| crystal | system | method | remark | WF [eV] |
|---|---|---|---|---|
| Mn2SSe2 | sheet, two layers, turned 180°, Se over S | HSE12s | doubtful | 6.11 |